- TiAlSb [I4/mmm]: DFT-r2SCAN states at the Fermi level per eV per atom of its element (Ti 3d) 0.59, states at the Fermi level per eV per atom of its element (Al 3p) 0.095, states at the Fermi level per eV per atom of its element (Sb 5s) 0.028, states at the Fermi level per eV per atom of its element (Sb 5p) 0.14
- BaCaPdAg [R3m]: DFT-r2SCAN energy of formation -0.40 eV/atom
- monoclinic Ag2Cr2GeS6 [C2/m]: DFT-r2SCAN volume 20.7 Å³/atom
- Au4SnSb3 [Imm2]: DFT-r2SCAN permittivity at 633 nm (ε1) -17, permittivity at 633 nm (ε2) 20
- orthorhombic silver difluoride (AgF2) [Cmce]: DFT-r2SCAN mean electron mass 1.90 m_e
- Na4TcO5 [P-1]: DFT-HSE06 sizes of the largest moments within atomic spheres (Tc) 0.51 μB, sizes of the largest moments within atomic spheres (O) 0.11 μB
- orthorhombic thorium rhenium silicide ThRe4Si2 [Pnnm]: DFT-r2SCAN reflectance (450 nm) 53 %, reflectance (550 nm) 50 %, reflectance (633 nm) 49 %, reflectance (650 nm) 50 %
- KH2AsO4 [I-42d]: r²SCAN shifted to the HSE06 gap refractive index at long wavelengths 1.58, electronic permittivity 2.51, refractive index at 589 nm 1.60, birefringence at long wavelengths 0.051, birefringence at 589 nm 0.053, Abbe number 62; vs lab value: refractive index 1.5674 (tetragonal, anisotropic crystal)